## MnPdTe4(100) slab [C2/m, monoclinic], slab: large
DFT-r2SCAN results
adsorption energy of O by r2SCAN: 1.16 eV
adsorption energy of OOH by r2SCAN: 4.45 eV
adsorption energy of O less that of OOH by r2SCAN: -3.29 eV

## Mn2FeB2 [P4/mbm], (201) surface
DFT-r2SCAN results
adsorption energy of O by r2SCAN: -1.226 eV

## ZrMo3B2C2(001) slab [Amm2, orthorhombic]
DFT-r2SCAN results
adsorption energy of O by r2SCAN: 0.01 eV
adsorption energy of N by r2SCAN: -0.72 eV
adsorption energy of N less that of O by r2SCAN: -0.735 eV

## half-Heusler LaPtBi [F-43m], (100) surface
DFT-r2SCAN results
adsorption energy of O by r2SCAN: -0.502 eV
adsorption energy of OOH by r2SCAN: 2.87 eV
adsorption energy of O less that of OOH by r2SCAN: -3.37 eV

## HfMn(111) slab [Fd-3m, cubic]
DFT-r2SCAN results
adsorption energy of O by r2SCAN: -3.64 eV
adsorption energy of C by r2SCAN: 0.97 eV
adsorption energy of C less that of O by r2SCAN: 4.61 eV

## Pd7In5(001) slab [C2/m, monoclinic]
DFT-r2SCAN results
adsorption energy of O by r2SCAN: 1.054 eV
adsorption energy of OOH by r2SCAN: 3.53 eV
adsorption energy of O less that of OOH by r2SCAN: -2.48 eV

## L12 Fe3Ga(111) slab, slab: large
DFT-r2SCAN results
adsorption energy of O by r2SCAN: -0.62 eV

## ThAl12 [I4/mmm, tetragonal]
DFT-r2SCAN results
adsorption energy of O by r2SCAN: -2.05 eV

## Pd7Te3 [C2/m], (11-2) surface
DFT-r2SCAN results
adsorption energy of O by r2SCAN: 1.71 eV
adsorption energy of CO by r2SCAN: -1.59 eV
adsorption energy of O less that of CO by r2SCAN: 3.308 eV

## inverse Heusler Fe2CoAl(110) slab, slab: large
DFT-r2SCAN results
adsorption energy of O by r2SCAN: -1.266 eV

## Ti2AlGe3(113) slab [Amm2, orthorhombic], slab: large
DFT-r2SCAN results
adsorption energy of O by r2SCAN: -1.756 eV

## CaNi7O12(110) slab [Im-3, cubic]
DFT-r2SCAN results
adsorption energy of O by r2SCAN: 2.401 eV
adsorption energy of OOH by r2SCAN: 3.45 eV
adsorption energy of O less that of OOH by r2SCAN: -1.05 eV

## TiMoB(010) slab [Cmcm, orthorhombic], slab: large
DFT-r2SCAN results
adsorption energy of O by r2SCAN: -2.27 eV

## Hf3GaC2(0001) slab [P63/mmc, hexagonal]
DFT-r2SCAN results
adsorption energy of O by r2SCAN: -3.794 eV

## hexagonal Fe3Ge(10-10) slab
DFT-r2SCAN results
adsorption energy of O by r2SCAN: -0.589 eV

## Ti2MoC2(20-1) slab [C2/m, monoclinic]
DFT-r2SCAN results
adsorption energy of O by r2SCAN: -1.986 eV

## Co23B6(111) slab [Fm-3m, cubic]
DFT-r2SCAN results
adsorption energy of O by r2SCAN: -0.582 eV

## Ta4CoC2(130) slab [Cmcm, orthorhombic]
DFT-r2SCAN results
adsorption energy of O by r2SCAN: -2.726 eV

## AlTi4N3 [P63/mmc], (10-10) surface
DFT-r2SCAN results
adsorption energy of O by r2SCAN: -2.745 eV

## MnFe3Al4 [P4/mmm], (104) surface
DFT-r2SCAN results
adsorption energy of O by r2SCAN: -1.29 eV
adsorption energy of C by r2SCAN: 2.62 eV
adsorption energy of C less that of O by r2SCAN: 3.903 eV

## Cu6CdO8(111) slab [Fm-3m, cubic]
DFT-r2SCAN results
adsorption energy of O by r2SCAN: 2.91 eV
adsorption energy of OH by r2SCAN: 0.74 eV
adsorption energy of O less that of OH by r2SCAN: 2.16 eV

## HfTaC2(10-14) slab [R-3m, rhombohedral]
DFT-r2SCAN results
adsorption energy of O by r2SCAN: 0.097 eV

## Co2MnSn [Fm-3m], (110) surface
DFT-r2SCAN results
adsorption energy of O by r2SCAN: -0.773 eV

## ScNiSi(101) slab [Pnma, orthorhombic], slab: large
DFT-r2SCAN results
adsorption energy of O by r2SCAN: -2.009 eV